First-principles data

Task: estimate the r2SCAN+rVV10 result for the reaction Ge-H* + Ge2H6 → Ge-GeH2(GeH3)* + H2 on Ge(100)-(2×1), with one H on each dimer atom (1.28 nm² cell).
Answer: length of the new Ge-Ge bond in the product 2.43 Å

Task: estimate the r2SCAN+rVV10 result for the reaction Ge2H6(g) → Ge2H5* + H* (dissociative adsorption) at the two atoms of one dimer (bare Ge and bare Ge) on otherwise H-covered Si(001)-2×1 (2.36 nm² cell).
Answer: bond distance of the new Ge-Ge bond in the product state 2.43 angstrom and formed H-Ge bond length in the final state (FS) 1.54 angstrom